Computed values

Crystal & Symmetry & Method & Total magnetic moment per atom [μB/atom] \\
\hline
NaAgSb & P4/nmm, no. 129 & r2SCAN & 0.00 \\
Sr₂TaSbO₆ & P2₁/c, no. 14 & r2SCAN & 0.00 \\
Ti(SCN)₂Cl₂ & P-1, no. 2 & r2SCAN+rVV10 & 0.00 \\
K₂PdP₂ & Cmcm, no. 63 & r2SCAN & 0.00 \\
Ruddlesden-Popper distrontium stannate & I4/mmm, no. 139 & r2SCAN+rVV10 & 0.00 \\
Zr₇NbGa₄ & P-3m1, no. 164 & PBEsol & 0.00 \\
strontium hydride fluoride & P4/nmm, no. 129 & optB86b-vdW & 0.00 \\
Mg₃SnTe & P3m1, no. 156 & r2SCAN+rVV10 & 0.00 \\
Li2CoO2F & Cm & r2SCAN+U & 0.00 \\
Pd₂PtTl & I4/mmm, no. 139 & r2SCAN & 0.00 \\
Mg3Al2O6 & C2/m & r2SCAN & 0.00 \\
InSbO₃ & R3m, no. 160 & r2SCAN & 0.00 \\